Task: estimate the transition-state theory on rev-vdW-DF2//r2SCAN+rVV10 result for the reaction [C3H9OSi]* + Hf(NMe2)4 → NMe2* + [C3H9OSi]Hf(NMe2)3* (Hf(NMe2)4 = tetrakis(dimethylamido)hafnium) at a full inhibitor layer of methoxytrimethylsilane (bound by SiMe3(OMe) → SiC4H11O* + ½ H2; 2.5 per nm²), less one molecule per cell, on pristine Ru(0001) (1.57 nm² surface unit cell, gas-phase pressure of 10 Pa) (remark: not checked against measurements; from a constrained structure, not a true saddle; with estimated vibrations).
Answer: log10 k_fwd (k_fwd in s⁻¹, adsorbed reactant) at 250 °C 0.4

Task: estimate the transition-state theory on optB88-vdW//r2SCAN+rVV10 result for the reaction O-H* + MoCl5 → O-MoCl4* + HCl at a full inhibitor layer of CF3C2H4SH (bound by CF3C2H4SH + OH* → C3H4SF3* + H2O; 2.7 per nm²) on amorphous Al2O3 with 7.2 OH per nm² (1.11 nm² cell, gas at 10 Pa) (remark: not checked against measurements; an unconfirmed saddle; one patch of a glass that a learned potential made; other bonds change too; the slab has a lower form; with estimated vibrations).
Answer: log10 k_fwd (k_fwd in s⁻¹, adsorbed reactant) at 400 °C -1.3

Q: What does transition-state theory on optB88-vdW//r2SCAN+rVV10 give for the reaction H2 → H* + H* on amorphous WO3 with 4.1 OH per nm² (a model of tungsten's native oxide) (1.46 nm² cell, gas at 10 Pa) (remark: r2SCAN+rVV10 missed its lab check on barriers; one patch of a glass that a learned potential made; with estimated vibrations)?
A: The log10 k_fwd (k_fwd in s⁻¹, adsorbed reactant) at 250 °C is -4.9.

Task: estimate the transition-state theory on rev-vdW-DF2//r2SCAN+rVV10 result for the reaction BuSH → SBu* + H* (by S-H scission, opening one of the surface's Si-N bonds; BuSH = butanethiol) on Si-H/NH-terminated β-Si3N4(0001) (6.0 and 6.0 nm⁻², respectively) (1.50 nm² surface unit cell, gas-phase pressure of 10 Pa) (remark: this method missed its lab check on sticking probabilities; a lower path may exist; with estimated vibrations).
Answer: log10 k_fwd (k_fwd in s⁻¹, adsorbed reactant) at 250 °C -6.4

Q: What does transition-state theory on optB88-vdW//r2SCAN+rVV10 give for the reaction O-H* + MoO2Cl2 → O-MoOCl2(OH)* on a-InGaZnO4 with an OH site density of 6.9 sites/nm² (1.16 nm² surface unit cell, gas-phase pressure of 10 Pa) (remark: r2SCAN+rVV10 missed its lab check on sticking probabilities; a lower path may exist; one patch of a glass that a learned potential made; the adsorbed molecule has a nearly broken bond; the slab has a lower form; with estimated vibrations)?
A: The log10 k_fwd (k_fwd in s⁻¹, adsorbed reactant) at 250 °C is 6.5.

Q: What does transition-state theory on rev-vdW-DF2//r2SCAN+rVV10 give for the reaction Ru(EtCp)* + H2 → RuH(EtCp)* + H* (with that H on an atom that held the fragment) on amorphous HfO2 with 6.7 OH per nm², carrying the product of O-H* + Ru(EtCp)2 → O-Ru(EtCp)* + EtCpH (1.19 nm² cell, gas at 10 Pa) (remark: not checked against measurements; one patch of a glass that a learned potential made; the adsorbed molecule has a nearly broken bond; the reference surface relaxed to a lower form; with estimated vibrations)?
A: The log10 k_fwd (k_fwd in s⁻¹, adsorbed reactant) at 250 °C is 6.3.

Task: estimate the transition-state theory on rev-vdW-DF2//r2SCAN+rVV10 result for the reaction [C2H5O]* + MoCl5 → Cl* + [C2H5O]MoCl4* at a full inhibitor layer of ethanol (bound by EtOH → C2H5O* + ½ H2; 6.7 per nm²), less one molecule per cell, on pristine W(110) (1.48 nm² surface unit cell, gas-phase pressure of 10 Pa) (remark: not checked against measurements; each molecule is taken to wait as the bound ion; from a constrained structure, not a true saddle; the adsorbed precursor is ionized, so this holds only at about one per cell; the reference layer relaxed to a lower form; the top may be a constrained point on the way into the layer; with estimated vibrations).
Answer: log10 k_fwd (k_fwd in s⁻¹, adsorbed reactant) at 400 °C 4.1

Task: estimate the transition-state theory on ωB97M-V//r2SCAN+rVV10 result for the reaction AsH3 → AsH2* + H* (with the H going to the surface's O, opening one of the surface's Si-O bonds) on methylated amorphous SiO2 (a model of SiOCH), with 2.8 Si-CH3 and 1.4 OH per nm² (1.45 nm² cell, gas at 10 Pa) (remark: r2SCAN+rVV10 missed its lab check on sticking probabilities; a lower path may exist; one patch of a glass that a learned potential made; the slab may have a lower form; with estimated vibrations).
Answer: log10 k_fwd (k_fwd in s⁻¹, adsorbed reactant) at 250 °C -15.6

Task: estimate the transition-state theory on optB88-vdW//r2SCAN+rVV10 result for the reaction SiH2(NEt2)2 → C8H21N2Si* + H* (by C-H scission; SiH2(NEt2)2 = bis(diethylamino)silane) at a full inhibitor layer of (dimethylamino)trimethylsilane (bound by SiMe3(NMe2) → SiC5H14N* + ½ H2; 2.0 per nm²) on pristine Mo(110) (1.54 nm² surface unit cell, gas-phase pressure of 10 Pa) (remark: not checked against measurements; the inhibitors move aside, over an unknown barrier; with estimated vibrations).
Answer: log10 k_fwd (k_fwd in s⁻¹, adsorbed reactant) at 250 °C 2.6

Task: estimate the transition-state theory on rev-vdW-DF2//r2SCAN+rVV10 result for the reaction [C4H7O]* + HfCl4 → Cl* + [C4H7O]HfCl3* at a full inhibitor layer of butanal (bound by butanal → C4H7O* + ½ H2; 5.6 per nm²), less one molecule per cell, on clean (100) surface of TiN (1.78 nm² surface unit cell, gas-phase pressure of 10 Pa) (remark: not checked against measurements; from a constrained structure, not a true saddle; the rate leaves out the wait in a deeper state, so may be far too fast; the top may be a constrained point on the way into the layer; with estimated vibrations).
Answer: log10 k_fwd (k_fwd in s⁻¹, adsorbed reactant) at 250 °C 9.8

Task: estimate the transition-state theory on optB88-vdW//r2SCAN+rVV10 result for the reaction Hf(NMe2)4 → Hf(NMe2)3* + NMe2* (Hf(NMe2)4 = tetrakis(dimethylamido)hafnium) at a full inhibitor layer of butanethiol (bound by BuSH → C4H9S* + ½ H2; 6.1 per nm²), less one molecule per cell, on pristine Cu(111) (1.48 nm² surface unit cell, gas-phase pressure of 10 Pa) (remark: not checked against measurements; a surface atom is drawn up, over an unknown barrier; from a constrained structure, not a true saddle; its electronic state is in doubt; with estimated vibrations).
Answer: log10 k_fwd (k_fwd in s⁻¹, adsorbed reactant) at 250 °C -28.3

Q: What does transition-state theory on optB88-vdW//r2SCAN+rVV10 give for the reaction O-H* + Ru(EtCp)2 → O-Ru(EtCp)* + EtCpH (Ru(EtCp)2 = bis(ethylcyclopentadienyl)ruthenium) at a full inhibitor layer of butylphosphonic acid (bound by BuPO3H2 + OH* → PC4H10O3* + H2O; 3.4 per nm²) on a-TiO2 with an OH site density of 4.1 sites/nm² (1.46 nm² surface unit cell, gas-phase pressure of 10 Pa) (remark: not checked against measurements; from a constrained structure, not a true saddle; its electronic state is in doubt; one patch of a glass that a learned potential made; with estimated vibrations)?
A: The log10 k_fwd (k_fwd in s⁻¹, adsorbed reactant) at 250 °C is -75.1.